First-principles data

gas-phase As–F bond cleavage in AsF⁻ yielding As⁻ + F / ωB97M-V//ωB97X-D3(BJ) (remark: not checked against measurements) / energy of dissociation at 0 K 4.46 eV
gas-phase dissociation ZnCl(OSiH3)⁺ → ZnCl + SiH3O⁺ (rearranged) / ωB97M-V//ωB97X-D3(BJ) (remark: not checked against measurements) / energy of dissociation at 0 K 0.15 eV
gas-phase dissociation Ti(NH2)(NMe2)2⁻ → Ti(NMe2)2 + NH2⁻ / ωB97M-V//ωB97X-D3(BJ) (remark: not checked against measurements; a ground state's spin is unsure; the ion is at best metastable) / energy of dissociation at 0 K 3.44 eV
gas-phase Ag–Br bond cleavage in AgBr⁻ yielding Ag⁻ + Br / ωB97M-V//ωB97X-D3(BJ) (remark: not checked against measurements; includes a large, rough spin-orbit shift) / energy of dissociation at 0 K 3.22 eV
gas-phase cleavage of the parent ion SF₂Cl⁺ into the fragment ion SFCl⁺ and atomic F / ωB97M-V//ωB97X-D3(BJ) (remark: not checked against measurements) / energy of dissociation at 0 K 3.69 eV
gas-phase dissociation Mo(NtBu)2Br2⁻ → Mo(NtBu)2Br⁻ + Br / ωB97M-V//ωB97X-D3(BJ) (remark: not checked against measurements; far from the other functionals) / energy of dissociation at 0 K 3.61 eV
gas-phase dissociation NHSiMe3⁺ (rearranged) → (CH3)3SiN + H⁺, parent molecule: trimethylsilylaminyl radical / ωB97M-V//ωB97X-D3(BJ) (remark: not checked against measurements) / energy of dissociation at 0 K 11.93 eV
gas-phase dissociation AlCl3(NCMe)⁻ → AlCl2(NCMe) + Cl⁻, NCMe: acetonitrile / ωB97M-V//ωB97X-D3(BJ) (remark: not checked against measurements) / energy of dissociation at 0 K 3.07 eV
dissociation of gas-phase AsBr⁺ into As⁺ and Br / ωB97M-V//ωB97X-D3(BJ) (remark: not checked against measurements; an atom's spin-orbit lowering may be too small) / energy of dissociation at 0 K 3.49 eV
the gas-phase dissociation CF3CH2CH3⁺ → CF3CH2CH2 + H⁺, parent molecule: 1,1,1-trifluoropropane / ωB97M-V//ωB97X-D3(BJ) (remark: not checked against measurements) / energy of dissociation at 0 K 6.30 eV
gas-phase dissociation SiMe(NC4H8)⁻ → SiMe + NC4H8⁻, ligand: pyrrolidino / ωB97M-V//ωB97X-D3(BJ) (remark: not checked against measurements; more diffuse functions might bind the anion more; the ion is at best metastable) / energy of dissociation at 0 K 3.31 eV
FeI₂(CO)⁻(g) → FeI(CO)⁻(g) + I(g) / ωB97M-V//ωB97X-D3(BJ) (remark: not checked against measurements; spin-contaminated) / energy of dissociation at 0 K 3.51 eV
gas-phase dissociation SnH(OMe)⁺ → SnH + OCH3⁺ (rearranged) / ωB97M-V//ωB97X-D3(BJ) (remark: not checked against measurements) / energy of dissociation at 0 K 1.80 eV
gas-phase dissociation Cu(acac)(PH3)⁺ → Cu(acac)⁺ + PH3, acac: acetylacetonato / ωB97M-V//ωB97X-D3(BJ) (remark: not checked against measurements; the double hybrid and the other functionals disagree) / energy of dissociation at 0 K 1.85 eV
the gas-phase dissociation MgCl(OiPr)⁻ → Mg(OiPr)⁻ + Cl / ωB97M-V//ωB97X-D3(BJ) (remark: not checked against measurements) / energy of dissociation at 0 K 4.19 eV
SnO(OH)⁻(g) → Sn(OH)⁻(g) + O(g) / ωB97M-V//ωB97X-D3(BJ) (remark: not checked against measurements) / energy of dissociation at 0 K 5.46 eV
gas-phase fragmentation pathway [NbI]⁺ → [I]⁺ + Nb / ωB97M-V//ωB97X-D3(BJ) (remark: not checked against measurements; includes a large, rough spin-orbit shift) / energy of dissociation at 0 K 6.35 eV
gas-phase dissociation ZnEt(vinyl)⁻ → Zn(vinyl) + C2H5⁻ / ωB97M-V//ωB97X-D3(BJ) (remark: not checked against measurements; the ion is at best metastable) / energy of dissociation at 0 K 2.74 eV
gas-phase dissociation Si(allyl)H3⁺ → Si(allyl)H2 + H⁺ / ωB97M-V//ωB97X-D3(BJ) (remark: not checked against measurements) / energy of dissociation at 0 K 8.60 eV
gas-phase dissociation CH2ClCH2Cl⁻ (in loosely held pieces) → CH2ClCH2⁻ (as loosely held pieces) + Cl, parent molecule: 1,2-dichloroethane / ωB97M-V//ωB97X-D3(BJ) (remark: not checked against measurements) / energy of dissociation at 0 K 1.14 eV
gas-phase dissociation LaH(OMe)2⁻ → LaH(OMe)⁻ + OCH3 / ωB97M-V//ωB97X-D3(BJ) (remark: not checked against measurements) / energy of dissociation at 0 K 4.57 eV
gas-phase dissociation SnCl4(SMe2)⁺ (in loosely held pieces) → SnCl3(SMe2) + Cl⁺ / ωB97M-V//ωB97X-D3(BJ) (remark: not checked against measurements) / energy of dissociation at 0 K 7.73 eV
gas-phase reaction B₂(OH)₄⁺ → HOB(OH)B(O)OH⁺ (rearranged) + H, parent molecule: tetrahydroxydiboron / ωB97M-V//ωB97X-D3(BJ) (remark: not checked against measurements; the ion is at best metastable) / energy of dissociation at 0 K -0.14 eV
SbO₂Br⁻(g) → SbOBr⁻(g) + O(g) / ωB97M-V//ωB97X-D3(BJ) (remark: not checked against measurements) / energy of dissociation at 0 K 3.54 eV
gas-phase dissociation GeH2(NHMe2)⁻ (in loosely held pieces) → GeH2⁻ + HNMe2 / ωB97M-V//ωB97X-D3(BJ) (remark: not checked against measurements) / energy of dissociation at 0 K 0.32 eV
the gas-phase dissociation ZrCl3(OtBu)⁺ → ZrCl2(OtBu)⁺ + Cl / ωB97M-V//ωB97X-D3(BJ) (remark: not checked against measurements) / energy of dissociation at 0 K 2.03 eV
the gas-phase dissociation Mo(CO)2(N2)⁺ → Mo(CO)2⁺ + N2 / ωB97M-V//ωB97X-D3(BJ) (remark: not checked against measurements; unsure, as CCSD(T) disagrees; a ground state's spin is unsure) / energy of dissociation at 0 K 0.67 eV
gas-phase dissociation Mo(NtBu)(NH2)2⁻ → Mo(NtBu)(NH2)⁻ + NH2 / ωB97M-V//ωB97X-D3(BJ) (remark: not checked against measurements) / energy of dissociation at 0 K 3.37 eV
gas-phase unimolecular decomposition of the LaCl₃ cation to LaCl₂ + Cl⁺ / ωB97M-V//ωB97X-D3(BJ) (remark: not checked against measurements) / energy of dissociation at 0 K 8.25 eV
gas-phase dissociation BH3(NMe3)⁺ → BH3⁺ + NMe3 / ωB97M-V//ωB97X-D3(BJ) (remark: not checked against measurements) / energy of dissociation at 0 K 4.64 eV
gas-phase dissociation SnMeI3⁺ → SnMeI2⁺ + I / ωB97M-V//ωB97X-D3(BJ) (remark: not checked against measurements) / energy of dissociation at 0 K 0.80 eV
gas-phase unimolecular decomposition of the CrBr₄ cation to CrBr₃ + Br⁺ / ωB97M-V//ωB97X-D3(BJ) (remark: not checked against measurements; unsure, as CCSD(T) disagrees; a ground state's spin is unsure) / energy of dissociation at 0 K 3.23 eV